Simulation summary

When I substituting for Te (site 2 of 4) in HfTiSe2Te2 (space group P3m1) (1 in 12) is calculated with HSE06+D3(BJ), the electronic density of states near the Fermi level (within about 0.4 eV) is 0.318 states/eV per atom.
We ran r2SCAN+SOC on a neutral indium vacancy (V_In) in ordered Mg2.5Zn0.5In (space group C2/m, #12) (simulation box of 32 atoms) and found that its electronic density of states near the Fermi level (within about 0.4 eV) is 0.380 states/eV per atom.
We ran vdW-DF2 on Co2Ag3Cu3 intermetallic (space group C2/m, #12) and found that its electronic density of states near the Fermi level (within about 0.4 eV) is 0.681 states/eV per atom, its spin polarization ratio near the Fermi energy is -55.85 % and its maximum site-projected spin moment is 1.572 μB.
We ran MVS on neutral aluminum on the arsenic site (Al_As) (next to 6 In) in ordered In0.75Al0.25As (space group R-3m, #166) (simulation box of 32 atoms) and found that its electronic density of states near the Fermi level (within about 0.4 eV) is 0.319 states/eV per atom.
When a platinum atom occupying a rhodium lattice site (Pt_Rh) (site 2 of 3) in Sr2Rh4InAs3 (strontium rhodium indium arsenide) (space group C222, #21) (site fraction 1/12) is calculated with HSE, the electronic density of states near the Fermi level (within about 0.4 eV) is 0.434 states/eV per atom.
We ran r²SCAN on CoV2S4 (cobalt vanadium sulfide) (space group C2/m, #12) and found that its electronic density of states near the Fermi level (within about 0.4 eV) is 0.617 states/eV per atom, its Hill-averaged shear modulus GH is 83.32 GPa, its modulus of elasticity (Hill average) is 201.8 GPa, its Poisson's ratio from the Hill-averaged bulk and shear moduli is 0.211, its vL (polycrystal) is 6.901 km s⁻¹ and its vt (polycrystal) is 4.176 km s⁻¹.
We ran r²SCAN on Cd substituting for Pd in CaPd4Sn2 (space group I4/mcm) (1 in 16) and found that its electronic density of states near the Fermi level (within about 0.4 eV) is 0.391 states/eV per atom.
We ran WC on Ni3Au3Te8 (nickel gold telluride) (space group R-3m, #166) and found that its electronic density of states near the Fermi level (within about 0.4 eV) is 0.643 states/eV per atom.